Simulation summary

| Crystal | Space group | Method | Result |
|---|---|---|---|
| monoclinic HoYAc2O6 | P21/c | r²SCAN | mean electron effective mass 0.37 electron masses |
| cubic Rh3VS4 | P-43m | r²SCAN | interband ε2 (0.5 eV) 19; interband ε2 (0.75 eV) 31; interband ε2 (1 eV) 21; interband ε2 (1.25 eV) 25; interband ε2 (1.5 eV) 20; interband ε2 (2 eV) 7.9 |
| trigonal BiPdTeO6 | P-31c | r²SCAN | mean Bader basin volume (Bi) 17.9 Å³; mean Bader basin volume (Pd) 12.6 Å³; mean Bader basin volume (Te) 8.7 Å³; mean Bader basin volume (O) 13.6 Å³ |
| monoclinic Fe2Pd8Sn | C2/m | r²SCAN | volume 15 Å³ per atom |